First-principles data

transition-state theory on r2SCAN+rVV10 predicts that one CO molecule in amorphous TiSi2O6 (at one cell's bottleneck, in a ring of 2 Ti, 4 Si and 6 O atoms, centred 1.91 Å from the nearest atom of the undisturbed glass, closest contact O to O 2.55 Å) (remark: not checked against measurements; a learned potential made the glass; uncertain by an order of magnitude or more; a real film may be far more permeable) has a log10 of the permeability in mol/(m s Pa) (that cell's, dilute gas, 25 °C) of -32.3, a log10 of the permeability in mol/(m s Pa) (that cell's, dilute gas, 200 °C) of -26.2, a log10 of the permeability in mol/(m s Pa) (that cell's, dilute gas, 400 °C) of -23.0 and a log10 of the permeability in mol/(m s Pa) (that cell's, dilute gas, 900 °C) of -19.7. B3LYP-D4/C-PCM predicts that the first transition state in the aqueous cleavage of the Si-O bond of Si(OH)3-OGe(OH)3 (a cluster model of SiGe's oxide) by H2F3⁻ (3 further explicit waters, etchant at 1 mol/L, associative path; at this point: Si-F forms) has a Si-O distance (bond to the leaving group) of 1.643 Å, a magnitude of the imaginary frequency of 179 cm-1, a Si-F distance (forming bond) of 2.184 Å and an angle between the forming bond and the bond to the leaving group of 83 degrees. HSE06 hybrid DFT gives interstitial Zn in MgO (Fm-3m) (neutral) a distance from Zn to O (the 3 nearest O) of 1.96 Å, a stretching force constant between Zn and O (the 3 nearest O) of 8.8 eV/Å², a distance from Zn to Mg (the nearest Mg) of 2.10 Å and a stretching force constant between Zn and Mg (the nearest Mg) of 15.5 eV/Å². r2SCAN meta-GGA gives an O atom (bonded to 1 In and 2 Ga; 1.92 Å from the defect) at an O vacancy (charge +2; the missing O was bonded to 2 In and 1 Ga; nearest metals Ga at 2.0 Å, In at 2.3 Å, In at 2.6 Å, Ga at 2.9 Å and Ga at 3.7 Å) in amorphous In-Ga-O with In:Ga = 2:1 (remark: such values missed their lab check; a learned potential made the glass) a quadrupole coupling C_Q of ¹⁷O of 5.82 MHz and a field-gradient asymmetry η of 0.44. harmonic transition-state theory on RPBE//rev-vdW-DF2 gives the reaction HCOOH* → HCOO* + H* on Rh(211) precovered with 1.7 (EtCp) per nm² (1.78 nm² cell) (remark: any barrier to entering the layer is left out) a log10 of the reaction probability per collision from the gas (300 °C, if the layer doesn't block it) of -2.9. HISS predicts that an O vacancy with added OH near the interface of SiO2 on Si(001) (model 2) (0.8 Å on the silicon side of interface no. 1) (remark: one site in one model; a lower structure may be missing; not checked against measurements) has a binding energy (positive if bound) relative to a free OH radical (charge 0 before and after) of 2.87 eV, a binding energy (positive if bound) relative to a free OH radical (Fermi level at the VBM of Si) of 4.46 eV, a binding energy (positive if bound) relative to a free OH radical (Fermi level at mid-gap of Si) of 3.75 eV and a binding energy (positive if bound) relative to a free OH radical (Fermi level at the CBM of Si) of 3.05 eV. PBEsol ΔSCF on r2SCAN+rVV10 geometries predicts that a surface O atom (bonded to H and Si, and to Hf of the adsorbate; level with the adsorbate-free surface's top heavy atom) beside the adsorbed product of the step O-HfCl3* + Me2NNH2 → O-HfCl2(NHNMe2)* + HCl (earlier: HfCl4 binds at O-H and loses Cl as HCl) on OH-terminated α-cristobalite SiO2(101) bearing 4.9 single Si–OH groups per square nanometer (surface coverage 0.61 nm⁻²) (remark: its lab check passed, but had no case like this; the product may have lower forms) has a core-level O 1s binding energy (from the vacuum level of the adsorbate-free surface, calibrated to one measured line) of 539.08 eV and a core-level O 1s binding-energy shift (relative to the substrate's own line) of 1.14 eV. r2SCAN meta-GGA predicts that a complex of hydrogen at an interstitial site and oxygen at the carbon position in 4H-SiC (C(h) site, total magnetization 0 μ_B (q = +3) and 1 μ_B (q = +2)) (remark: one charge is never the lowest (negative U); the pair isn't bound at some charges; this method missed its lab check) has a transition level above valence band (+3/+2) of 0.99 eV and a transition level below conduction band (+3/+2) of 1.62 eV.